Formula  Case  Functional  Remark  Result
amorphous SiO2 with 4.1 OH per nm²  etch step (*O)2Si(OH)2 + HF(g) → (*O)2SiF(OH) + H2O(g) (HF replacing OH, with a neighbouring group of the surface as the proton's relay), at a site where one Si atom starts bonded to O at 1.60, O at 1.63, O at 1.64, O at 1.64 Å, 1.45 nm² cell  r²SCAN+rVV10  not checked against measurements; one patch of a glass that a learned potential made; one site of one small amorphous model; the surface is metastable, as it has a lower form  energy of adsorption before the reaction step (negative if bound) -0.78 eV; reaction energy from the separated reactants to the separated products -0.08 eV; reaction energy from the separated reactants to the separated products, at the best site found -0.31 eV; energy change from the separated reactants to the products as adsorbed, desorption not included -0.40 eV
Cl-covered Si(001)-2×1 with rebonded SB steps  reaction SiH4(g) + Cl* → H* + SiH3Cl(g) (exchange with a surface group; the two bonds swap partners) at a surface Si atom that is rebonded to a step, 4.73 nm² cell  ωB97M-V//r²SCAN+rVV10  not checked against measurements  energy of adsorption before reaction, with negative values for bound states -0.34 eV; reaction energy from separated reactants to separated products -0.04 eV; E_rxn with the gaseous product still adsorbed, relative to the separated reactants -0.25 eV; energy required to desorb the gaseous product 0.21 eV